Simulation summary

Crystal  Case  Theory  Remark  Mo-F distance at the transition state (a bond that the reaction breaks) [Å]  Lower bound on the transition state's imaginary frequency [cm-1]
clean Co(0001)  reaction MoF6 → MoF5* + F* (dissociative adsorption), 0.84 nm² slab cell  r2SCAN+rVV10  the saddle covers only a later part of the step  2.94  69